Computed values

formula, space group, system, method, result
tetragonal Ti4SnGeAs2Te4, #121, at a pressure of 6 GPa, HSE06+D3(BJ), DOS near EF (about ±0.4 eV) 0.288 states/eV per atom
tetragonal Mg2Y2AgAu3, #107, -, PBEsol, DOS near EF (about ±0.4 eV) 0.534 states/eV per atom; GH 32.30 GPa; E_Hill 85.74 GPa; largest normal-mode wavenumber at the simulation cell's Brillouin-zone center 233.6 cm-1; enthalpy of mixing ΔH_mix from the P4/mmm end members MgYAu2 and MgYAg2 -6.610 meV atom⁻¹; VRH Poisson's ratio 0.327
orthorhombic Mg2LaZnHg, #63, -, vdW-DF3-opt2, DOS near EF (about ±0.4 eV) 0.746 states/eV per atom; largest normal-mode wavenumber at the simulation cell's Brillouin-zone center 268.3 cm-1
monoclinic Ta9Sn2Pb, #12, -, optB88-vdW, DOS near EF (about ±0.4 eV) 0.699 states/eV per atom
cubic CuCd2, #225, -, r2SCAN, DOS near EF (about ±0.4 eV) 0.380 states/eV per atom; largest normal-mode wavenumber at the simulation cell's Brillouin-zone center 176.2 cm-1
tetragonal Rh4Ni2AlIn5, #139, in the unit cell of Co4Ni2AlIn5, PBEsol, DOS near EF (about ±0.4 eV) 0.384 states/eV per atom
cubic Ni3PtAl8, #221, -, PBEsol, DOS near EF (about ±0.4 eV) 0.428 states/eV per atom; GH 54.23 GPa; E_Hill 142.1 GPa; enthalpy of mixing ΔH_mix from the Fm-3m end members PtAl2 and NiAl2 4.134 meV atom⁻¹; VRH Poisson's ratio 0.310; aggregate compressional wave velocity VP 6.125 km s⁻¹
rhombohedral V3Mo3Ni2, #155, -, LDA, DOS near EF (about ±0.4 eV) 1.253 states/eV per atom; largest atomic spin magnetic moment 0.000 μ_B
Y3Ru2Au, P4/mmm, -, r2SCAN+SOC, DOS near EF (about ±0.4 eV) 0.469 states/eV per atom
monoclinic Ca4Pd4ZnAg, #12, -, optPBE-vdW, DOS near EF (about ±0.4 eV) 0.386 states/eV per atom; enthalpy of mixing ΔH_mix from the Immm end members Ca2Pd2Zn and Ca2Pd2Ag -4.812 meV atom⁻¹
hexagonal SrAgAuAl3, #194, -, WC, DOS near EF (about ±0.4 eV) 0.315 states/eV per atom
La2Au, Pnnm, on the lattice of La2Ir, PBEsol, DOS near EF (about ±0.4 eV) 1.536 states/eV per atom; direction-averaged ωp 2.719 eV; ρ × λ (directional average) 18.54 10⁻¹⁶ Ω m²
ZrRu3O8, Immm, on the lattice of TiRu3O8, PBEsol, DOS near EF (about ±0.4 eV) 0.569 states/eV per atom
orthorhombic HfNiSi, #62, -, PBEsol, DOS near EF (about ±0.4 eV) 0.404 states/eV per atom; GH 112.2 GPa; E_Hill 280.4 GPa; VRH Poisson's ratio 0.249; aggregate compressional wave velocity VP 5.708 km s⁻¹; polycrystalline shear wave velocity 3.298 km s⁻¹
tetragonal W2Ru6AlGa3, #107, -, LDA, DOS near EF (about ±0.4 eV) 0.571 states/eV per atom
rhombohedral VO3, #166, -, vdW-DF, DOS near EF (about ±0.4 eV) 0.586 states/eV per atom; largest atomic spin magnetic moment 0.000 μ_B